CrB-type YSi: calculated and measured properties

Band gap
- calculated, optB88-vdW: 0.00 eV
- calculated, rMGGAC: 0.00 eV
- calculated, rSCAN: 0.00 eV
- calculated, DFT (PBE): 0.00 eV
- calculated, DFT-LDA: 0.00 eV
- calculated, DFT (PBEsol): 0.00 eV
- calculated, rMS-RPBEl: 0.00 eV
- calculated, vdW-DF3-opt2: 0.00 eV
- calculated, HISS: 0.00 eV
- calculated, vdW-DF-cx: 0.00 eV
- calculated, TPSS: 0.00 eV
- calculated, HSE06 hybrid DFT: 0.00 eV
- calculated, AM05: 0.00 eV
- calculated, r2SCAN meta-GGA: 0.00 eV
- lab: 0 eV (metallic, no gap)

Density
- calculated, DFT (PBE): 4.481 g/cm³
- calculated, DFT (PBEsol): 4.611 g/cm³
- calculated, r²SCAN+rVV10: 4.5 g/cm³
- calculated, derived from the RPA on the volume (on r²SCAN's orbitals): 4.54 g/cm³
- calculated, r2SCAN meta-GGA: 4.47 g/cm³
- lab: 4.54 g/cm³ (BCr type)
- lab: 4.515 g/cm³ (X-ray)
- lab: 4.53 g/cm³ (X-ray)

Resistivity at 300 K
- calculated, r2SCAN meta-GGA: 23.91 μΩ cm
- calculated, DFT (PBEsol): 22.8 μΩ cm
- lab: 51 μΩ cm (293 K)

Formation energy
- calculated, PBE0: -0.906 eV/atom
- calculated, r²SCAN+rVV10: -0.925 eV/atom
- calculated, revTPSS: -0.976 eV/atom
- calculated, PET-OMat (a learned potential that was trained on PBE), at its own relaxed structure and not DFT's: -0.857 eV/atom
- calculated, DFT (PBE): -0.862 eV/atom
- calculated, DFT (PBEsol): -0.93 eV/atom
- calculated, r2SCAN meta-GGA: -0.9 eV/atom
- calculated, r²SCAN+D4: -0.917 eV/atom
- calculated, MACE-MPA-0 (machine-learned potential): -0.854 eV/atom
- calculated, DFT-LDA: -0.939 eV/atom
- calculated, PET-OMATPES (a learned potential that was trained on r²SCAN), at its own relaxed structure and not DFT's: -0.899 eV/atom
- calculated, HSE06 hybrid DFT: -0.91 eV/atom
- calculated, RPA, on the r²SCAN structure: -0.89 eV/atom
- calculated, RPBE: -0.83 eV/atom
- lab: -135 kJ/mol, or -0.698 eV/atom (formation enthalpy, 298 K)